We ran PET-MAD-S 1.6 (machine-learned potential) on rubidium yttrium thallium iodide (RbYTl2I6) (R3) and found that its energy of formation is -1.45 eV/atom.
We ran DFT (LDA) on BaSrPBr (R3m) (remark: doubtful: it includes the strain energy of another functional's geometry) and found that its energy of formation is -1.70 eV/atom.
We ran DFT (r2SCAN) on the Co-Ru-Cu-Al compound CoRuCuAl3 (I4/mmm) and found that its energy of formation is -0.55 eV/atom.
When the Mo-Ru-Ni compound Mo2RuNi (I4/mmm) is calculated with PET-OMat-S (machine-learned potential), the energy of formation is 0.00 eV/atom.
When ordered Rb2MgI0.5Cl0.5Br3 (C2/m) is calculated with DFT (LDA) (remark: doubtful: it includes the strain energy of another functional's geometry), the energy of formation is -2.02 eV/atom.
We ran hybrid DFT (HSE06) on lithium hexafluoroantimonate (LiSbF6) (R-3) (remark: doubtful: it includes the strain energy of another functional's geometry) and found that its energy of formation is -2.62 eV/atom.
When a nanosheet of Eu3Bi2S4F4 (I4/mmm) (1L) is calculated with HSE06+D3(BJ) (remark: doubtful: it includes the strain energy of another functional's geometry), the energy of formation is -2.40 eV/atom.
When the Co-Cu-Ni-Al compound Co2Cu3NiAl6 (Pm) is calculated with DFT (r2SCAN), the energy of formation is -0.42 eV/atom.
When beryllium zinc sulfide (BeZnS2) (Pmn21) is calculated with hybrid DFT (HSE06), the energy of formation is -1.03 eV/atom.
We ran vdW-DF-cx on Hf4Nb2Al3C3 (C2/c) (remark: doubtful: it includes the strain energy of another functional's geometry) and found that its energy of formation is -0.73 eV/atom.
When ordered MgS0.2Te0.4Se0.4 (Cm) is calculated with PET-MAD-S 1.6 (machine-learned potential), the energy of formation is -1.33 eV/atom.
When the Ta-Pd-Zn compound TaPdZn2 (P4/mmm) is calculated with hybrid DFT (HSE06) (remark: doubtful: it includes the strain energy of another functional's geometry), the energy of formation is -0.30 eV/atom.
We ran hybrid DFT (HSE06) on Ir4MgCd2Si (Amm2) and found that its energy of formation is -0.22 eV/atom.
We ran rVV10 on a nanosheet of zirconium vanadium tin selenide (ZrV2SnSe8) (C2) (1L) and found that its energy of formation is -0.55 eV/atom.
When Mo3Ru5 (P-6m2) is calculated with r2SCAN+D3(BJ), the energy of formation is 0.08 eV/atom.
When Sc4P3Se (Pm-3m) is calculated with DFT (LDA), the energy of formation is -1.67 eV/atom.
We ran PET-OMat-S (machine-learned potential) on ordered Mg0.25Zn0.75Se0.5Te0.25S0.25 (Cm) and found that its energy of formation is -0.77 eV/atom.
We ran hybrid DFT (HSE06) on barium manganese arsenide (BaMn3As3) (P63/m) (remark: doubtful: it includes the strain energy of another functional's geometry) and found that its energy of formation is -0.04 eV/atom.
We ran SOGGA on Ti4Ru8Sn3Ge (Pm-3m) (remark: doubtful: it includes the strain energy of another functional's geometry) and found that its energy of formation is -0.64 eV/atom.
When the Hf-Zr-Al compound Hf4ZrAl (P-6) is calculated with rMS-RPBEl, the energy of formation is -0.12 eV/atom.
When In2Al4P5As (P3m1) is calculated with PET-OMat-S (machine-learned potential), the energy of formation is -0.45 eV/atom.
When scandium bismuth oxide (Sc6BiO12) (R-3) is calculated with r2SCAN+D3(BJ)-ATM, the energy of formation is -3.20 eV/atom.
We ran hybrid DFT (HSE06) on ordered AlAs0.25Sb0.75 (P3m1) and found that its energy of formation is -0.34 eV/atom.
We ran PBEsol+D3(BJ) on Ca2CdSb2 (Cmc21) (remark: doubtful: it includes the strain energy of another functional's geometry) and found that its energy of formation is -0.80 eV/atom.